Calculated properties

formula  system  theory  remark  electric quadrupole coupling constant C_Q of the O-17 nucleus [MHz]
a-In–Ga–Zn–O with cation ratio In:Ga:Zn = 3:1:2  O atom (bonded to 2 In and 2 Ga; 2.71 Å from the defect) at an O vacancy holding one H (charge +1; as H on metal; the missing O was bonded to 3 In and 1 Ga; nearest metals Ga at 1.9 Å, In at 2.2 Å, In at 2.3 Å, In at 2.7 Å and Zn at 3.0 Å)  LAK on r²SCAN geometries  such values missed their lab check; a learned potential made the glass  2.31
amorphous In-Ga oxide (In:Ga = 2:1)  O atom (bonded to 3 In and 1 Ga; 2.95 Å from the defect) at an O vacancy holding one H (charge -1; as H on metal; the missing O was bonded to 4 In; nearest metals In at 2.0 Å, In at 2.2 Å, In at 2.4 Å, In at 2.6 Å and Ga at 3.4 Å)  HSE06 on r²SCAN geometries  such values missed their lab check; a learned potential made the glass; it may ionize in a larger cell; metals trap two of the electrons, and in HSE06 such forms are almost never as stable as charge +1; includes a lasting rearrangement of the glass  3.56